With DFT (PBEsol), we obtain for Nb3Se4 (space group P63/m) an average DOS within approximately ±0.4 eV of the Fermi level of 0.411 states/eV per atom, a Hill shear modulus of 48.97 GPa, a Young's modulus (Voigt–Reuss–Hill average) of 123.3 GPa, a stiffness matrix element C11 of 124.6 GPa, a stiffness matrix element C12 of 41.25 GPa and a stiffness matrix element C13 of 72.61 GPa.
Calculations on Fe$_{2}$MgSr$_{3}$O$_{9}$ (space group P3m1, #156) with DFT (PBEsol) yield an average volume per atom of 11.2 Å3/atom.
With r2SCAN meta-GGA, we obtain for W$_{3}$VHf$_{2}$ (space group P4/mmm, #123) (fixed Ta$_{2}$VW$_{3}$ cell) a calculated energy band gap of 0.00 eV.
Calculations on ordered Cd$_{0.8}$Hg$_{0.2}$S$_{0.4}$Te$_{0.6}$ (space group Cm, #8) with HSE06 hybrid DFT yield a calculated energy band gap of 1.03 eV.
Calculations on Co$_{9}$WVTi (space group R3m, #160) (-1.2% isotropic strain within the (11$\bar{2}$0) plane) with DFT (PBEsol) yield an average DOS within approximately ±0.4 eV of the Fermi level of 1.083 states/eV per atom, a ΔE vs. the undeformed cell of 5.357 meV atom⁻¹ and a mean in-plane stress σ$_{∥}$ (positive = tensile) of -6.670 GPa.
Calculations on Ti$_{2}$CoS$_{4}$ (space group C2/m, #12) (under an applied pressure of 6 GPa) with TPSS yield an average DOS within approximately ±0.2 eV of the Fermi level of 0.567 states/eV per atom.
Calculations on Cu2CoAl3 (space group P4/mmm) with r2SCAN meta-GGA yield a formation energy per atom of -0.36 eV/atom.
With DFT-LDA, we obtain for Sc4Sb2PTe (space group P4/mmm) an average DOS within approximately ±0.2 eV of the Fermi level of 0.296 states/eV per atom.